| Compound | Case | Method | Remark | Result |
|---|---|---|---|---|
| reaction [Ru(NO$_{3}$)$_{2}$(H$_{2}$O)$_{4}$]⁺ + NO$_{3}$⁻ ⇌ [Ru(NO$_{3}$)$_{3}$(H$_{2}$O)$_{3}$] + H$_{2}$O in water | ligand, in any protonation state: nitrate | PBE0-D3(BJ)/SMD//B3LYP-D4 with no outer waters | the same calculation in ωB97M-V/SMD missed its lab check; the method's mean absolute error on like measurements is 8.8 log units | common logarithm of the equilibrium binding constant at 25 °C 3.5 |
| ligand substitution [Cr(H$_{2}$O)$_{6}$]³⁺ + SO$_{4}$²⁻ → [Cr(SO$_{4}$)(H$_{2}$O)$_{5}$]⁺ + H$_{2}$O in water | ligand, in any protonation state: sulfate | ωB97M-V/SMD//B3LYP-D4 with no outer waters | this method missed its lab check; the method's mean absolute error on like measurements is 8.1 log units | common logarithm of the equilibrium binding constant at 25 °C 18.6; standard free energy of reaction (ΔG°_r, 25 °C) -106.0 kJ mol⁻¹ |
| the aqueous equilibrium [Co(H2O)6]²⁺ + CO3²⁻ ⇌ [Co(CO3)(H2O)4] + 2 H2O | ligand, in any protonation state: carbonate | ωB97M-V/SMD//B3LYP-D4 with no outer waters | this method missed its lab check; the method's mean absolute error on like measurements is 8.1 log units | common logarithm of the equilibrium binding constant at 25 °C 16.4; standard free energy of reaction (ΔG°_r, 25 °C) -93.7 kJ mol⁻¹ |
| [Au(H$_{2}$O)$_{4}$]³⁺ + C$_{6}$H$_{4}$N$_{3}$⁻ ⇌ [Au(C$_{6}$H$_{5}$N$_{3}$)(OH)(H$_{2}$O)$_{2}$]²⁺ + H$_{2}$O in water | ligand, in any protonation state: benzotriazole | DLPNO-CCSD(T)/CBS//B3LYP-D4 plus ωB97M-V/SMD solvation with no outer waters | the same calculation in ωB97M-V/SMD missed its lab check; the method's mean absolute error on like measurements is 9.5 log units | common logarithm of the equilibrium binding constant at 25 °C 44.9 |
| the aqueous equilibrium [Zn(NH3)(H2O)5]²⁺ + NH3 ⇌ [Zn(NH3)2(H2O)4]²⁺ + H2O | - | r2SCAN-D4/SMD//B3LYP-D4 with 12 explicit outer waters | the same calculation in ωB97M-V/SMD missed its lab check; the method's mean absolute error on like measurements is 1.9 log units | common logarithm of the equilibrium binding constant at 25 °C 3.3 |
| aqueous-phase ligand substitution [Hg(H$_{2}$O)$_{6}$]²⁺ + C$_{2}$H$_{4}$NO$_{2}$⁻ → [Hg(C$_{2}$H$_{5}$NO$_{2}$)(OH)]⁺ + 5 H$_{2}$O | ligand, in any protonation state: glycinate | LC-ωPBE-D3(BJ)/SMD//B3LYP-D4 with no outer waters | the same calculation in ωB97M-V/SMD missed its lab check; the method's mean absolute error on like measurements is 8.8 log units | common logarithm of the equilibrium binding constant at 25 °C 22.9 |
| reaction [TeF$_{5}$(H$_{2}$O)]⁻ + F⁻ ⇌ [TeF$_{6}$]²⁻ + H$_{2}$O in aqueous solution | - | r2SCAN-D4/SMD//B3LYP-D4 with 12 explicit outer waters | the same calculation in ωB97M-V/SMD missed its lab check; the method's mean absolute error on like measurements is 1.9 log units | common logarithm of the equilibrium binding constant at 25 °C -4.6 |
| aqueous-phase ligand exchange [Fe(H$_{2}$O)$_{6}$]²⁺ + C$_{2}$H$_{3}$O$_{2}$⁻ → [Fe(C$_{2}$H$_{3}$O$_{2}$)(H$_{2}$O)$_{5}$]⁺ + H$_{2}$O | ligand, in any protonation state: acetate | r2SCAN-D4/SMD//B3LYP-D4 with 12 explicit outer waters | the same calculation in ωB97M-V/SMD missed its lab check; the method's mean absolute error on like measurements is 1.9 log units | common logarithm of the equilibrium binding constant at 25 °C 2.9 |
| aqueous-phase ligand exchange [Ru(HO$_{2}$)(H$_{2}$O)$_{5}$]²⁺ + HO$_{2}$⁻ → [Ru(HO$_{2}$)$_{2}$(H$_{2}$O)$_{4}$]⁺ + H$_{2}$O | ligand, in any protonation state: peroxide | r2SCAN-D4/SMD//B3LYP-D4 with no outer waters | the same calculation in ωB97M-V/SMD missed its lab check; the method's mean absolute error on like measurements is 8.8 log units | common logarithm of the equilibrium binding constant at 25 °C 26.1 |
| [In(H$_{2}$O)$_{6}$]³⁺ + CH$_{3}$S⁻ ⇌ [In(CH$_{3}$S)(H$_{2}$O)$_{5}$]²⁺ + H$_{2}$O in water | ligand, in any protonation state: methanethiolate | DLPNO-CCSD(T)/CBS//B3LYP-D4 plus ωB97M-V/SMD solvation with no outer waters | the same calculation in ωB97M-V/SMD missed its lab check; the method's mean absolute error on like measurements is 9.5 log units | common logarithm of the equilibrium binding constant at 25 °C 26.1 |
| aqueous F⁻ association ([InF$_{3}$(H$_{2}$O)$_{4}$] + F⁻ = [InF$_{4}$(H$_{2}$O)$_{2}$]⁻ + 2 H$_{2}$O) | - | ωB97M-V/C-PCM//B3LYP-D4 with no outer waters | the same calculation in ωB97M-V/SMD missed its lab check | common logarithm of the equilibrium binding constant at 25 °C 17.9 |
| complex formation in water (C$_{5}$HF$_{6}$O$_{2}$⁻ + [Al(H$_{2}$O)$_{6}$]³⁺ ⇌ [Al(C$_{5}$HF$_{6}$O$_{2}$)(H$_{2}$O)$_{4}$]²⁺ + 2 H$_{2}$O) | ligand, in any protonation state: hexafluoroacetylacetonate | r2SCAN-D4/SMD//B3LYP-D4 with 12 explicit outer waters | the same calculation in ωB97M-V/SMD missed its lab check; the method's mean absolute error on like measurements is 1.9 log units | common logarithm of the equilibrium binding constant at 25 °C 4.4 |
| reaction [Co(H$_{3}$SiO$_{4}$)(H$_{2}$O)$_{5}$]⁺ + H$_{3}$SiO$_{4}$⁻ ⇌ [Co(H$_{3}$SiO$_{4}$)$_{2}$(H$_{2}$O)$_{4}$] + H$_{2}$O in water | ligand, in any protonation state: silicate | PBE0-D3(BJ)/SMD//B3LYP-D4 with no outer waters | the same calculation in ωB97M-V/SMD missed its lab check; the method's mean absolute error on like measurements is 8.8 log units | common logarithm of the equilibrium binding constant at 25 °C 8.3 |
| [Hg(H$_{2}$O)$_{6}$]²⁺ + C$_{2}$H$_{7}$NO = [Hg(C$_{2}$H$_{7}$NO)(H$_{2}$O)$_{3}$]²⁺ + 3 H$_{2}$O (aqueous) | ligand, in any protonation state: ethanolamine | ωB97M-V/SMD//B3LYP-D4 with no outer waters | this method missed its lab check; the method's mean absolute error on like measurements is 8.1 log units | common logarithm of the equilibrium binding constant at 25 °C 10.6; standard free energy of reaction (ΔG°_r, 25 °C) -60.8 kJ mol⁻¹ |
| aqueous-phase ligand substitution ([Cu(H$_{2}$O)$_{4}$]⁺ + C$_{2}$H$_{7}$NO → [Cu(C$_{2}$H$_{7}$NO)(H$_{2}$O)$_{2}$]⁺ + 2 H$_{2}$O) | ligand, in any protonation state: ethanolamine | PBE0-D3(BJ)/SMD//B3LYP-D4 with no outer waters | the same calculation in ωB97M-V/SMD missed its lab check; the method's mean absolute error on like measurements is 8.8 log units | common logarithm of the equilibrium binding constant at 25 °C 7.7 |
| stepwise complex formation reaction [Fe(H$_{2}$O)$_{6}$]²⁺ + F⁻ ⇌ [FeF(H$_{2}$O)$_{5}$]⁺ + H$_{2}$O in aqueous medium | - | PBE0-D3(BJ)/SMD//B3LYP-D4 with no outer waters | the same calculation in ωB97M-V/SMD missed its lab check; the method's mean absolute error on like measurements is 8.8 log units | common logarithm of the equilibrium binding constant at 25 °C 15.5 |
| [Cu(H$_{2}$O)$_{4}$]⁺(aq) + SO$_{4}$²⁻(aq) ⇌ [Cu(SO$_{4}$)(H$_{2}$O)$_{2}$]⁻(aq) + 2 H$_{2}$O | ligand, in any protonation state: sulfate | r2SCAN-D4/SMD//B3LYP-D4 with 12 explicit outer waters | the same calculation in ωB97M-V/SMD missed its lab check; the method's mean absolute error on like measurements is 1.9 log units | common logarithm of the equilibrium binding constant at 25 °C 3.7 |
| aqueous-phase ligand substitution ([Cu(H$_{2}$O)$_{4}$]⁺ + CH$_{4}$N$_{2}$O → [Cu(CH$_{4}$N$_{2}$O)(H$_{2}$O)$_{2}$]⁺ + 2 H$_{2}$O) | ligand, in any protonation state: urea | r2SCAN-D4/SMD//B3LYP-D4 with 12 explicit outer waters | the same calculation in ωB97M-V/SMD missed its lab check; the method's mean absolute error on like measurements is 1.9 log units | common logarithm of the equilibrium binding constant at 25 °C 1.3 |
| ligand exchange reaction [Zn(H$_{2}$O)$_{6}$]²⁺ + NH$_{3}$ → [Zn(NH$_{3}$)(H$_{2}$O)$_{5}$]²⁺ + H$_{2}$O in water | - | ωB97M-V/SMD//B3LYP-D4 with no outer waters | this method missed its lab check; the method's mean absolute error on like measurements is 8.1 log units | common logarithm of the equilibrium binding constant at 25 °C 5.3; standard free energy of reaction (ΔG°_r, 25 °C) -30.2 kJ mol⁻¹ |
| binding of C$_{6}$H$_{15}$NO$_{3}$ to [In(H$_{2}$O)$_{6}$]³⁺ in water to give [In(C$_{6}$H$_{15}$NO$_{3}$)(H$_{2}$O)$_{3}$]³⁺ and 3 H$_{2}$O | ligand, in any protonation state: triethanolamine | ωB97M-V/C-PCM//B3LYP-D4 with no outer waters | the same calculation in ωB97M-V/SMD missed its lab check | common logarithm of the equilibrium binding constant at 25 °C 17.0 |
| ligand substitution [Ce(H$_{2}$O)$_{8}$]³⁺ + C$_{6}$H$_{4}$O$_{2}$²⁻ → [Ce(C$_{6}$H$_{4}$O$_{2}$)(H$_{2}$O)$_{7}$]⁺ + H$_{2}$O in water | ligand, in any protonation state: catecholate | ωB97M-V/C-PCM//B3LYP-D4 with no outer waters | the same calculation in ωB97M-V/SMD missed its lab check | common logarithm of the equilibrium binding constant at 25 °C 42.4 |
| aqueous-phase ligand substitution [Pb(H$_{2}$O)$_{6}$]²⁺ + C$_{3}$H$_{3}$N$_{2}$⁻ → [Pb(C$_{3}$H$_{4}$N$_{2}$)(OH)(H$_{2}$O)$_{2}$]⁺ + 3 H$_{2}$O | ligand, in any protonation state: pyrazole | LC-ωPBE-D3(BJ)/SMD//B3LYP-D4 with no outer waters | the same calculation in ωB97M-V/SMD missed its lab check; the method's mean absolute error on like measurements is 8.8 log units | common logarithm of the equilibrium binding constant at 25 °C 18.3 |
| ligand exchange reaction [Ni(NH$_{2}$OH)(H$_{2}$O)$_{5}$]²⁺ + NH$_{2}$OH → [Ni(NH$_{2}$OH)$_{2}$(H$_{2}$O)$_{4}$]²⁺ + H$_{2}$O in water | ligand, in any protonation state: hydroxylamine | ωB97M-V/C-PCM//B3LYP-D4 with no outer waters | the same calculation in ωB97M-V/SMD missed its lab check | common logarithm of the equilibrium binding constant at 25 °C 2.6 |
| the aqueous equilibrium [Ni(H2O)6]²⁺ + C6H5N3 ⇌ [Ni(C6H5N3)(H2O)5]²⁺ + H2O | ligand, in any protonation state: benzotriazole | ωB97M-V/SMD//B3LYP-D4 with no outer waters | this method missed its lab check; the method's mean absolute error on like measurements is 8.1 log units | common logarithm of the equilibrium binding constant at 25 °C 1.9; standard free energy of reaction (ΔG°_r, 25 °C) -10.7 kJ mol⁻¹ |